Calculated properties

D022 Al3Nb / r²SCAN / mean Bader charge on niobium atoms -0.59 e / mean Bader charge on aluminum atoms 0.20 e
CaMnTiP3O12 in Cc, no. 9 / r2SCAN+U / C44 61.2 GPa / C55 20.6 GPa / C66 37.0 GPa / C15 8.4 GPa / C25 1.6 GPa / C35 3.9 GPa